DFT results

Formula & Space group & Case & Functional & Remark & Result \\
\hline
Ge(111) terminated with one H per outermost Ge atom & - & etch step (*Ge)3GeBr + HF(g) → (*Ge)2GeBrF + *GeH (HF breaking the Ge-Ge back bond), 1.25 nm² slab cell & transition-state theory on r²SCAN+rVV10 & this method missed its lab check on barriers & common logarithm of the reaction frequency per free site in s⁻¹ at 25 °C, gas supplied at 1 Torr -28.2; common logarithm of the reaction frequency per free site in s⁻¹ at 250 °C, gas supplied at 1 Torr -14.8; common logarithm of the reaction frequency per free site in s⁻¹ at 600 °C, gas supplied at 1 Torr -7.5; log10 of the surface reaction rate constant in s⁻¹ at 25 °C, from the adsorbed state -23.3; log10 of the surface reaction rate constant in s⁻¹ at 250 °C, from the adsorbed state -8.1; log10 of the surface reaction rate constant in s⁻¹ at 600 °C, from the adsorbed state -0.1 \\
rhombohedral BaTiO3 & R3m & interstitial P & hybrid DFT (HSE06) & a lower state may be missing; this method missed its lab check & highest thermodynamically stable charge state 5 e; lowest thermodynamically stable charge state -1 e \\